First-principles data

compound	space group	method	volume [Å³ per atom]
BeTe	Fm-3m	r²SCAN	19.4